| formula | space group | case | method | density of states N(E) averaged over approximately EF ± 0.4 eV [states/eV per atom] |
|---|---|---|---|---|
| W-Al compound WAl12 | Im-3, no. 204 | Ga-on-Al substitution (Ga(Al)), substituted fraction x = 1/24 | optB86b-vdW | 0.329 |
| PtPdS4 | P2/m | - | rev-vdW-DF2 | 0.253 |